DFT results

Ta4Pd (I4/m, no. 87), at 5 GPa / PET-OMat-S (machine-learned potential) / average volume per atom 17.2 A^3/atom
Hf3TiCr2Si4 (Amm2, no. 38) / r²SCAN / average volume per atom 15.5 A^3/atom